Calculations on ordered Sn0.5Ge0.5O2 (space group R-3m) with rigid-ion Morse (force field) yield a volume per atom of 25 A^3/atom.